Hf segregated at the Σ9 (114)[11̄0] symmetric tilt grain boundary in bcc Mo, substituting on the most compressed Mo site, one solute atom per 0.84 nm²
functional: r2SCAN meta-GGA
remark: this method missed its lab check
segregation energy from a substitutional site in bulk Mo (negative if bound): 0.81 eV